DFT results

formula	functional	minimum bond length from adsorbed-species nitrogen to surface silicon [angstrom]	minimum bond length from adsorbed-species carbon to surface silicon [angstrom]	minimum bond length from adsorbed-species silicon to surface cobalt [angstrom]	shortest bond from adsorbate Si to surface Si [angstrom]	r_max(C–N), adsorbate-internal bonds [angstrom]	intramolecular C–C bond length of the adsorbed species [angstrom]
SiHN(C(CH3)(NCH3))(CH3) adsorbed on Co/Si-terminated CoSi2(110)	rev-vdW-DF2	1.76	2.02	2.17	2.51	1.48	1.54